BaCa2O3 [Immm] / DFT-LDA / lowest optical phonon frequency at Γ (imaginary shown as negative) -124.2 cm⁻¹ / average high-frequency dielectric constant 4.082 / static refractive index n(0) averaged over directions 2.021
BeZnTe2 [P-4m2], +1.6% strain along [110], no Poisson relaxation / DFT (PBEsol) / lowest optical phonon frequency at Γ (imaginary shown as negative) 71.89 cm⁻¹ / average high-frequency dielectric constant 8.231 / static refractive index n(0) averaged over directions 2.869
La2NiSb [Amm2] / DFT (PBEsol) / lowest optical phonon frequency at Γ (imaginary shown as negative) 53.84 cm⁻¹
BaSr3Ni4Si4 [I4mm] / DFT (r2SCAN) / lowest optical phonon frequency at Γ (imaginary shown as negative) 73.94 cm⁻¹